First-principles data

compound	space group	method	result
C<sub>2</sub>MnO<sub>6</sub>	P2<sub>1</sub>/c, no. 14	r²SCAN+U	formation energy relative to the convex hull 50 meV per atom; calculated density 3.21 g/cm^3
MoNb<sub>4</sub>Ti	P-3m1, no. 164	r²SCAN	⟨ε<sub>2</sub>^inter⟩ (800–2500 nm) 42